1. SrNiC2 (#38), (100) facet, no spin: r²SCAN workfunction 2.2 eV
2. Tl2ZnF4 (#139): HSE calculated min. direct gap 4.79 eV
3. Sc2ZrNi2 (R-3): r²SCAN total magnetic moment per atom 0.0 μB per atom
4. MgRu2Sb (#225): r²SCAN mean atomic volume 15 Å³ per atom
5. Y2Ge3Cl12 (#147): r²SCAN+D4 E_f -1.7 eV atom⁻¹
6. MgO: MgO with 2 B, 1 C and 1 O added, and 2 Mg removed, in charge state +1, structure 1d65e1: r²SCAN energy relative to the starting structure -0.78 eV
7. AuAlI4 (I-4): r²SCAN+rVV10 total magnetic moment per atom 0.0 μB per atom
8. LaB2C2 (#127), (101) facet: r²SCAN+rVV10 surface formation energy 1.9 J/m²